Simulation summary

DD-PBE0 on HSE06 geometries gives the Sc_Al-Ti_Al associate in aluminum nitride (AlN) (charge 0, spin 1/2, about Cs symmetry, nucleus: Al with 4 N at 1.87 to 1.90 Å, 3.16 Å from the atom with the most spin, mean of 2 alike) (remark: the isotropic part lacks core polarization) an isotropic ²⁷Al hyperfine coupling a of 14.0 MHz and an axial ²⁷Al hyperfine coupling b (A∥ = a + 2b) of 1.12 MHz.

hybrid DFT (HSE06) predicts that the Hf_Al-Hf_Al associate in alpha-aluminum oxide (space group R-3c) (charge 0, spin 1, about Ci symmetry, nucleus: Al with 6 O at 1.84 to 1.99 Å, 3.27 Å from the atom with the most spin, mean of 2 alike) (remark: the ground state is unsure; the isotropic part lacks core polarization) has an isotropic ²⁷Al hyperfine coupling a of 12.9 MHz and an axial ²⁷Al hyperfine coupling b (A∥ = a + 2b) of 0.49 MHz.